Calculated properties

(101) surface of α-cristobalite SiO2 with a single-silanol density of 4.9 nm⁻², surface O atom (bonded to Si, and to Hf of the adsorbate; 0.3 Å below the adsorbate-free surface's top heavy atom) beside the adsorbed product of the step O-H* + HfCl4 → O-HfCl3* + HCl, coverage 0.61 per nm² by r2SCAN+rVV10 (remark: the product may have lower forms) -> internuclear distance of the oxygen-silicon bond 1.62 angstrom, O(surface)-Hf(adsorbate) bond distance 1.92 angstrom